First-principles data

Formula & Space group & Case & Theory & Net spin moment of the cell [μB] \\
\hline
ilmenite-type ZnTiO3 & R-3 & Mo substituting for Ti, 1 in 8 & r²SCAN & 2 \\